Crystal & System & Method & Average Bader charge of Sn [e] & Average Bader charge of Zr [e] & Average Bader charge of O [e] \\
\hline
polar orthorhombic (Pca21) ZrO2 with Sn on 6.25% of the cation sites & clamped to the polar phase's (001) plane at 0% biaxial strain, in its own lowest orientation, one quasi-random Zr30Sn2O64 cell & r2SCAN+rVV10 & 2.60 & 2.69 & -1.34 \\